DFT results

At the PBEsol on HSE06 geometries level, Ni on Ga's site in wurtzite GaN (P63mc) (charge 0, spin 3/2, about C3v symmetry, nucleus: Ga with 4 N at 1.95 Å, 5.18 Å from the atom with the most spin) (remark: the isotropic part lacks core polarization) shows an A_iso(⁶⁹Ga) of -1.48 MHz and a dipolar hyperfine coupling T(⁶⁹Ga) (A∥ = A_iso + 2T) of 0.02 MHz.